| crystal | space group | case | functional | remark | result |
|---|---|---|---|---|---|
| bare, unpassivated (-111) surface of the monoclinic polymorph of HfO2 | - | C atom (in C3H9Si; bonded to 3 H and Si; one of 3 alike) of reacted SiMe3(NHSiMe3) (split into C3H9Si (on O) and C3H10NSi (on Hf)), coverage 0.76 × 10¹⁴ cm⁻² | r²SCAN ΔSCF on r²SCAN+rVV10 geometries | not checked against measurements; other products may be lower | core-level C 1s binding-energy shift (relative to C bonded to 3 H and Si in gaseous SiMe3(NHSiMe3)) -0.09 eV; initial-state part of the C 1s shift (relative to C bonded to 3 H and Si in gaseous SiMe3(NHSiMe3)) 1.01 eV; final-state (screening) part of the C 1s shift (relative to C bonded to 3 H and Si in gaseous SiMe3(NHSiMe3)) -1.10 eV |
| interstitial H in amorphous InGaZnO4 of low density (5.24 g/cm³) | - | mean over samples, Fermi level at the conduction band minimum, against ½H2 | r²SCAN | a learned potential made the glass; not checked against measurements | min. E_f over sites (charge state +1) -1.14 eV; defect formation energy at the lowest-energy site (q = -1, only the hydride counted for q = -1) 0.54 eV |
| intermediate in the aqueous cleavage of the Ge-N bond of Ge(OH)3-NH2 (a cluster model of the oxidised surface of a nitride of Ge) by HF with H3O⁺ | - | 3 further explicit waters, etchant at 1 mol/L, its parts already together, associative path; at this point: adduct | ωB97M-V/SMD//B3LYP-D4 | - | WBI of the Ge–N bond to the leaving group 0.49; intrinsic atomic orbital partial charge on the central germanium atom 1.76 e; IAO-derived partial atomic charge on the N being displaced -0.75 e; Wiberg bond index of the newly formed Ge–F bond 0.48 |
| Gd-doped wurtzite AlN with Gd on 8.33% of cation sites | - | single-domain (0001) epitaxial film, +3% biaxial strain, alloy modeled by one Al44Gd4N48 SQS | r²SCAN | the same calculation in r2SCAN+rVV10 missed its lab check | clamped-film piezoelectric coefficient d33,f along the film normal 8.25 pm/V |
| oxidative addition Mo(CO)5(g) + HI(g) → MoHI(CO)5(g) | - | - | transition-state theory with Eckart tunneling on ωB97M-V//ωB97X-D3(BJ) | this method missed its lab check on rates; in ωB97M-V at 300 °C it's limited by collisions, so only an upper bound; part of the path wasn't followed, so the barrier may be higher; one step's saddle wasn't found in DFT; overstated, as the saddle lies below the reactants; may be far slower at low pressure | log₁₀ of the second-order rate constant (cm³ molecule⁻¹ s⁻¹) in the infinite-pressure limit at 100 °C -9.6; log₁₀ of the second-order rate constant (cm³ molecule⁻¹ s⁻¹) in the infinite-pressure limit at 200 °C -9.6; log₁₀ of the second-order rate constant (cm³ molecule⁻¹ s⁻¹) in the infinite-pressure limit at 300 °C -9.5; log₁₀ of the second-order rate constant (cm³ molecule⁻¹ s⁻¹) in the infinite-pressure limit at 400 °C -9.5 |
| loss of one H atom from adsorbed CH3C(CH)O to the surface, forming CH3C(C)O* and H*, on Al-terminated RuAl(100) | - | - | harmonic transition-state theory on rev-vdW-DF2 | this method missed its lab check on barriers; a much lower path may exist | decadic logarithm of the forward rate coefficient in s⁻¹ at 200 °C -2.1; decadic logarithm of the forward rate coefficient in s⁻¹ at 300 °C 0.4; decadic logarithm of the forward rate coefficient in s⁻¹ at 400 °C 2.2; 300 °C reverse rate constant per site at unit coverages, log10(k/s⁻¹) 2.3 |
| 4H-SiC | P63mc | Ta on Si's site, in its lowest form at each charge | DD-r²SCAN | not checked against measurements | lowest eigenvalue of the elastic dipole tensor in charge state -1, with the Fermi level at the VBM (positive for lattice expansion) 8.6 eV; middle principal elastic dipole moment at charge -1, Fermi level at VBM (sign convention: positive expands the crystal) 16.6 eV; most positive principal value of the elastic dipole tensor for charge state -1, Fermi level pinned at the VBM (positive for an expansive defect) 16.6 eV |
| Cp adsorbed on Hf/N-terminated HfN(100) | - | - | optB88-vdW//rev-vdW-DF2 | the same calculation in rev-vdW-DF2 missed its lab check; the program warned about an electronic state | formation energy relative to CH4(g) and H2(g) 3.87 eV |